Simulation summary

| compound | case | theory | remark | result |
|---|---|---|---|---|
| clean a-InGaZnO4 slab | F atom (bonded to Xe, and to Ga of the surface) of intact adsorbed XeF2, 0.86 nm⁻² coverage | PBEsol ΔSCF on r2SCAN+rVV10 geometries | not checked against measurements; one small patch, and a learned potential made the glass; at best metastable, as a reacted form is lower; less sure, as electrons probably drifted into a level that the hole pulls down | core-level F 1s binding-energy shift (relative to F bonded to Xe in gaseous XeF2) -0.41 eV |
| α-quartz SiO2 | defect pair of a Sn-for-Si substitution and a F-for-O substitution, charge 0, spin 1/2, about C1 symmetry, nucleus: O with 1 Si at 1.59 Å and 1 Sn at 1.93 Å, 1.93 Å from the atom with the most spin | HSE06 | - | net p spin on the atom (in its PAW sphere) 0.085 electrons |